First-principles data

At the HSE12s level, BaSrNb4O12 in P2/m (remark: doubtful: it includes the strain energy of another functional's geometry) shows a mixing energy relative to BaNb₂O₆ and SrNb₂O₆ in the Pbam structure of 3.723 meV per atom.